First-principles data

According to DFT-PBEsol, In5P3As2 (space group R3m) has an isotropic shear modulus μ (Hill approximation) of 29.32 GPa, a Young's modulus E in the Hill approximation of 75.79 GPa, an elastic constant C11 of 106.4 GPa, an elastic constant C12 of 42.31 GPa, an elastic constant C13 of 34.20 GPa and an elastic constant C33 of 113.5 GPa.

According to DFT-r2SCAN, ordered InP0.5As0.5(11-20) (space group R3m) (8.5-Å-thick slab) has an avg. NN distance rNN of 2.565 angstrom, a film thickness (nucleus to nucleus) of 7.082 angstrom and a shortest interatomic distance of 2.516 angstrom.

According to DFT-r2SCAN, ordered Si0.5Ge0.5(100) (space group Pmma) (9.8 Å thick hydrogen-passivated film) has an E_vac − E_CBM of 3.36 eV.

At the DFT-r2SCAN level, Zr3TaSi4 (space group Pm) (remark: doubtful: it includes the strain energy of another functional's geometry) shows an E_f of -0.83 eV atom⁻¹.

According to DFT-PBEsol, La2FeAlO6 (space group R-3) has a lattice parameter a of 5.476 angstrom and a length of lattice vector c of 13.20 angstrom.

According to HSE06@PBE, the (110) surface of cubic BAs (space group F-43m) (20.4 Å film) has an ionization potential of 5.42 eV.

At the DFT-PBE level, V2CaAs2(11-20) (space group P-3m1) (5.9-Å-thick slab) shows a vacuum work function of 3.61 eV.

At the PET-OMat-S (machine-learned potential) level, Nb4Ta4C7P (space group Imm2) shows a K0 of 243 GPa.

At the DFT-PBEsol level, ordered W0.5Mo0.5O2(010) (space group Cmmm) (10.5-Å-thick slab) shows an avg. NN distance rNN of 1.939 angstrom, a film thickness (nucleus to nucleus) of 9.898 angstrom and a shortest interatomic distance of 1.860 angstrom.

At the HSE06@PBE level, ordered In0.5Al0.5P(100) (space group P-4m2) (10.0-Å-thick slab) shows a computed E_gap of 1.62 eV. Measurements on In0.5Al0.5P (alloy, F-43m) find a smallest direct gap of 2.61 eV (film, 6e+17 carriers per cm³, p-type cladding layer in laser structure, photoreflectance).

At the SevenNet-l3i5 (machine-learned potential) level, the neutral nitrogen vacancy (site 4 of 6) in Al2InSc3N6 (space group P3m1) (48-atom cell, chemical potentials of the pure elements) shows a ΔEf of 1.82 eV.

At the DFT-PBE level, the (11-20) surface of 9R-ZnS (space group R3m) (3.8 Å film) shows an E_vac − E_CBM of 3.23 eV. In experiments on ZnS (cubic, F-43m), the electron affinity is 3.9 eV (298 K).